Formula, Space group, System, Functional, Remark, Result
Sr₆TeS₄Se, C2/m, -, PBEsol, -, E_form -2.07 eV atom⁻¹
RhCo (100) surface, I4₁/amd, slab thickness = 7.2 Å, LDA, -, density of states N(E) averaged over approximately E_F ± 0.2 eV 1.825 states/eV per atom; near-E_F spin polarization -15.39 %; largest on-site spin moment 1.713 Bohr magnetons
Au₂AgSn, P4/mmm, "Pd substituting for Ag, 1 out of 8", TM, doubtful: it includes the strain energy of another functional's geometry, energy of substitution -0.50 eV
Ba₃Cu₂Fe₂O₅Se₂, I4/mmm, "neutral Fe antisite on the Cu site, 28-site supercell", BEEF-vdW, not the ground state, density of states N(E) averaged over approximately E_F ± 0.4 eV 0.395 states/eV per atom; near-E_F spin polarization -54.64 %; net spin magnetisation per cell 20.03 Bohr magnetons; largest on-site spin moment 3.373 Bohr magnetons
MgPd3O6, Cmmm, "Na substituting for Mg, 1 in 4", HSE06, "doubtful: a missing or small moment may come from starting with too little spin, or none", calculated largest energy gap near the Fermi level 1.479 eV
SrCaO₂ (110) surface, P4/mmm, slab thickness = 22.3 Å, HSE06, -, surface energy γ 0.54 J/m²
Ag₃O₄ (010) surface, P2₁/c, slab thickness = 9.2 Å, PBEsol, -, work function φ 6.14 eV
Au₂Cu₃, R3̄m, -, r2SCAN, -, density of states N(E) averaged over approximately E_F ± 0.2 eV 0.280 states/eV per atom
Gd₂BiO₂, I4/mmm, "Ce substituting for Gd, Ce doping level: 25%", PBEsol, -, density of states N(E) averaged over approximately E_F ± 0.4 eV 1.323 states/eV per atom; net spin magnetisation per cell 21.06 Bohr magnetons; largest on-site spin moment 6.751 Bohr magnetons
GaBNP, P3m1, "neutral B antisite on the Ga site, 36-atom simulation cell, with respect to the elemental phases", r2SCAN, -, formation energy 1.12 eV
Ga6PAs5, Pmm2, "Pb substituting for Ga (site 3 of 4), 1 in 12", HSE06, -, calculated largest energy gap near the Fermi level 0.600 eV; calculated energy separation between the highest filled and lowest empty states 0.000 eV
Zr₃Ti₂Zn (110) surface, P4/mmm, slab thickness = 6.4 Å, HSE06, -, work function φ 3.84 eV
La₃YO₆, Cm, -, MS-PBEl, -, conduction-band effective mass 1.28 mₑ
TiSnS₄ (001) surface, P2₁/c, slab thickness = 6.1 Å, r2SCAN+SOC, -, surface energy γ -0.13 J/m²
Nb5TiC6, C2/m, "(010) surface, 14.1 Å film", r2SCAN, -, surface energy γ 3.32 J/m²
Hg₆S₂Se₃Te, P4̄m2, "neutral S vacancy, 24-site supercell", HSE06, -, calculated largest energy gap near the Fermi level 0.922 eV; calculated energy separation between the highest filled and lowest empty states 0.922 eV